- ordered HfS1.2Se0.4Te0.4 (space group Cm, monoclinic), +2% uniaxial strain along [100]: PBE+D3(BJ) strain energy Es 0.809 meV/atom, stress along the uniaxial loading direction (positive for tension) 0.566 GPa
- ReNbS2Te2, sheet, +1.2% biaxial strain in its plane: SevenNet-0 (machine-learned potential) strain energy Es 2.127 meV/atom, mean in-plane stress (σxx + σyy)/2 (negative in compression) 0.816 N/m
- ordered In0.25Ga0.75Se0.75S0.25 (space group P3m1, trigonal), +2% biaxial strain in the (0001) plane: PET-OMat-S+D3(BJ) (machine-learned potential) strain energy Es 6.166 meV/atom, average in-plane stress (tensile positive) 1.917 GPa
- ordered W0.5Mo0.5S2 (space group P-6m2, hexagonal), -2% biaxial strain in the (0001) plane: PBE+D3(BJ) strain energy Es 13.63 meV/atom, average in-plane stress (tensile positive) -6.325 GPa
- ordered W0.25Mo0.75O3, 2D form, +0.5% uniaxial strain in its plane, at right angles to a shortest lattice vector: PET-OMat-S (machine-learned potential) strain energy Es 0.253 meV/atom, uniaxial stress as force per unit width (positive for tension) 0.913 N/m
- K2La2Ti3O10 (space group I4/mmm, tetragonal), +1.6% biaxial strain in the (110) plane, other dimensions held: MACE-MPA-0 (machine-learned potential) strain energy Es 4.318 meV/atom, average in-plane stress (tensile positive) 2.998 GPa
- ordered ScGa0.5Al0.5O3 (space group P-6m2, hexagonal), -3.6% biaxial strain in the (11-20) plane: GGA-PBEsol (remark: doubtful) strain energy Es 26.78 meV/atom
- InGaAl2O6 (space group R3), -1.2% biaxial strain in the (0001) plane: MACE-MPA-0 (machine-learned potential) strain energy Es 4.097 meV/atom, average in-plane stress (tensile positive) -5.600 GPa
- Fe7Co4Ni3 (space group P4/mmm), -2.25% uniaxial strain along [001], other dimensions held: EAM (force field) strain energy Es 3.333 meV/atom, stress along the uniaxial loading direction (positive for tension) -4.182 GPa
- ordered BaZr0.5Ti0.5O3 (space group P4/mmm, tetragonal), -1.5% uniaxial strain along [001]: rigid-ion Morse (force field) strain energy Es 2.578 meV/atom, stress along the uniaxial loading direction (positive for tension) -4.061 GPa
- Fe3Co2Ni (space group Cmmm, orthorhombic), -2% biaxial strain in the (001) plane: EAM (force field) (remark: doubtful: it relaxed to a cell whose proportions differ from the given one's by over 8%) strain energy Es 2.695 meV/atom, average in-plane stress (tensile positive) -1.818 GPa
- ordered Al1.75Ga0.25NP (space group Pm, monoclinic), +3% shear strain between [010] and [001]: PET-OMat-S+D3(BJ) (machine-learned potential) strain energy Es 2.457 meV/atom, τ 1.772 GPa
- MoPtNi (space group Imm2, orthorhombic), +2% uniaxial strain along [001]: SevenNet-0 (machine-learned potential) strain energy Es 1.771 meV/atom, stress along the uniaxial loading direction (positive for tension) 2.021 GPa
- fluorite-type cobalt disilicide, -0.75% biaxial strain in the (110) plane: GFN1-xTB (tight binding) strain energy Es 1.043 meV/atom, average in-plane stress (tensile positive) -1.781 GPa
- Mo2S2SeTe (space group P3m1), +2% uniaxial strain along [0001]: PBE+D2 strain energy Es 1.430 meV/atom, stress along the uniaxial loading direction (positive for tension) 1.048 GPa
- Eu3GaO (space group Pm-3m, cubic), +1.5% uniaxial strain along [111]: SevenNet-0 (machine-learned potential) strain energy Es 1.028 meV/atom, stress along the uniaxial loading direction (positive for tension) 0.897 GPa
- Au5Ga (space group R32, rhombohedral), -1% biaxial strain in the (11-20) plane: MACE-MPA-0 (machine-learned potential) strain energy Es 0.390 meV/atom, average in-plane stress (tensile positive) -0.372 GPa
- CoNi3Si8 (space group Cmmm), +0.8% uniaxial strain along [010]: GFN1-xTB (tight binding) strain energy Es 0.027 meV/atom, stress along the uniaxial loading direction (positive for tension) 0.172 GPa
- KLaTi2O6 (space group I-42m, tetragonal), +1.6% biaxial strain in the (001) plane: PET-OMat-S (machine-learned potential) strain energy Es 5.585 meV/atom, average in-plane stress (tensile positive) 4.495 GPa
- MnGa4 (space group Im-3m, cubic), +3.6% biaxial strain in the (001) plane, other dimensions held: PET-OMat-S (machine-learned potential) strain energy Es 25.85 meV/atom, average in-plane stress (tensile positive) 5.942 GPa
- ordered SrHf0.5Ti0.5O3 (space group Amm2, orthorhombic), +2.4% uniaxial strain along [100]: MACE-MPA-0 (machine-learned potential) strain energy Es 5.543 meV/atom, stress along the uniaxial loading direction (positive for tension) 5.427 GPa
- zeta-dimanganese nitride, -1.2% uniaxial strain along [001]: PET-OMat-S (machine-learned potential) strain energy Es 0.901 meV/atom, stress along the uniaxial loading direction (positive for tension) -2.353 GPa
- PtAl2 (space group I4/mmm), -1% biaxial strain in the (001) plane: PET-OMat-S (machine-learned potential) strain energy Es 2.506 meV/atom, average in-plane stress (tensile positive) -2.658 GPa
- ordered InTe0.6S0.4 (space group I4/mmm, tetragonal), -1.5% uniaxial strain along [100]: PET-MAD-S 1.6 (machine-learned potential) strain energy Es 1.062 meV/atom, stress along the uniaxial loading direction (positive for tension) -0.839 GPa
- ordered Mg0.25Cd0.25Zn0.5O (space group Pm, monoclinic), +3% biaxial strain in the (100) plane: PET-OMat-S (machine-learned potential) strain energy Es 6.279 meV/atom, average in-plane stress (tensile positive) 2.338 GPa
- MgNiH2 (space group P4/mmm, tetragonal), +1% biaxial strain in the (001) plane: GGA-PBEsol (remark: doubtful) strain energy Es 1.090 meV/atom, average in-plane stress (tensile positive) 2.595 GPa
- Cu3TeS3Cl (space group R3m), -1.6% biaxial strain in the (10-10) plane: GGA-PBE strain energy Es 3.350 meV/atom, average in-plane stress (tensile positive) -1.528 GPa
- ordered Ta0.5Nb0.5P (space group Imm2, orthorhombic), +1% biaxial strain in the (001) plane: GGA-PBEsol strain energy Es 3.624 meV/atom, average in-plane stress (tensile positive) 3.910 GPa
- NaCl-type hafnium carbide, +0.5% biaxial strain in the (110) plane: PET-MAD-S 1.6 (machine-learned potential) strain energy Es 0.946 meV/atom, average in-plane stress (tensile positive) 2.437 GPa
- Cd3Ga2O6 (space group R3m, rhombohedral), +1.5% uniaxial strain along [11-20]: MACE-MPA-0 (machine-learned potential) strain energy Es 0.368 meV/atom, stress along the uniaxial loading direction (positive for tension) 0.556 GPa
- Al3As2Sb (space group Imm2, orthorhombic), +2% uniaxial strain along [010], other dimensions held: MACE-MPA-0 (machine-learned potential) strain energy Es 3.567 meV/atom, stress along the uniaxial loading direction (positive for tension) 2.213 GPa
- Hf3NbO8 (space group Pm-3m, cubic), -3% biaxial strain in the (001) plane: GGA-PBEsol strain energy Es 38.42 meV/atom, average in-plane stress (tensile positive) -20.21 GPa